Simulation summary

| compound | symmetry | theory | remark | highest Γ-point phonon frequency [cm-1] |
|---|---|---|---|---|
| O$_{6}$SbTeTl | P312 | DFT-PBEsol | without LO-TO splitting | 645 |
| KCdSbCl6 | P312 | DFT-PBEsol | without LO-TO splitting | 246 |